Simulation summary

a-HfO2 with a surface OH coverage of 6.7 per nm², reaction O-H* + IMe → O* and (IMe·H)* (IMe = 1,3-dimethylimidazol-2-ylidene), lateral cell area: 1.19 nm² / r2SCAN+rVV10 (remark: not checked against measurements; one patch of a glass that a learned potential made) / reaction energy from the separated reactants to the adsorbed products, with the surface annealed: -1.51 eV
clean TiN (100) facet, reaction [C5H7O2]* + RuCp2 → C5H5* + [C5H7O2]Ru(C5H5)* (RuCp2 = bis(cyclopentadienyl)ruthenium) at a full inhibitor layer of acetylacetone (enol) (bound by Hacac → C5H7O2* + ½ H2; 3.4 per nm²), less one molecule per cell,, cell footprint 1.78 nm², gas pressure set to 10 Pa / transition-state theory on r2SCAN+rVV10 (remark: not checked against measurements; from a constrained structure, not a true saddle; with estimated vibrations) / log₁₀ of the Arrhenius prefactor for the surface reaction starting from the adsorbed state, in s⁻¹, at 250 °C: 12.8 / decadic logarithm of the rate coefficient in s⁻¹ for reaction out of the adsorbed state at 250 °C: -35.3